Simulation summary

Task: estimate the GGA-PBEsol result for V5MnFe4 (space group P4/mmm) ((001) plane strained biaxially by +1.5%).
Answer: V/N 11.6 Å^3/atom

Task: estimate the r²SCAN result for BaIr2In9 (space group P6/mmm).
Answer: ΔH_f -0.39 eV atom⁻¹

Task: estimate the TASK result for V2Se5 (space group Pmmn).
Answer: calculated electronic band gap 0.53 eV

Q: What does PBEsol+D3(BJ) give for C22H18O2 (space group P-1) (under 1 GPa) (remark: doubtful)?
A: The hole effective mass (harmonic mean over directions) is 3.618 m_0.

Task: estimate the SOGGA result for Cr3Sn (space group Pm-3n) (remark: without LO-TO splitting).
Answer: top zone-centre optical mode 305 1/cm

Q: What does vdW-DF-C09 give for molybdenum(VI) oxide-II (space group P21/m) (strained +1.5% in shear between [100] and [010]) (remark: doubtful)?
A: The conduction-band effective mass is 0.94 m_0.

Q: What does r²SCAN give for B2 MnPd (remark: not the ground state; doubtful)?
A: The mean Fermi velocity ⟨v_F⟩ is 5.421 10⁵ m/s.

Task: estimate the mBJ result for Lu4Si3GeO14 (space group R-3m).
Answer: calculated electronic band gap 5.98 eV

Task: estimate the GGA-PBEsol result for Nb2AlC (space group P63/mmc) (using the Nb2InC cell parameters).
Answer: mean density of states in a window of roughly ±0.2 eV centred on E_F 0.436 states/eV per atom

Task: estimate the BEEF-vdW result for Hf6VSb2 (space group P-62m).
Answer: V/N 21.3 Å^3/atom

Q: What does GGA-PBEsol give for RuFe3Ga4 (space group P4/mmm)?
A: The ρ is 9.390 g/cm^3, the average nearest-neighbor distance ⟨d_NN⟩ is 2.492 Å, the cell length a is 2.906 Å, the c is 11.46 Å and the average Ga-site bond length (14 nearest neighbors) is 2.672 Å.

Q: What does PET-OMat-S (machine-learned potential) give for Zn8SeTe7 (space group Pmm2) (strained +1.2% in shear between [100] and [001])?
A: The strain energy per atom is 0.374 meV atom⁻¹ and the τ is 0.345 GPa.

Task: estimate the MACE-MPA-0 (machine-learned potential) result for LaNi2Si2N (space group P4/mmm).
Answer: incompressibility 147 GPa

Q: What does LAK give for Sr2TeSe2 (space group I4/mmm) (under 4 GPa)?
A: The V/N is 29.3 Å^3/atom.

Q: What does GGA-PBEsol give for Cd3Zn2STe4 (space group Cm) (under 3 GPa)?
A: The hole effective mass (harmonic mean over directions) is 0.188 m_0.

Task: estimate the GGA-PBEsol result for Cs2AgAuS2 (space group Pmma).
Answer: V/N 28.1 Å^3/atom